Task: estimate the r²SCAN result for tetragonal Y2Ru5GeB2 (P4/mbm).
Answer: mean interband ε2 from 800 to 2500 nm 33

Q: What does r²SCAN give for tetragonal VGeAs (P4/nmm)?
A: The mean interband ε2 from 800 to 2500 nm is 18.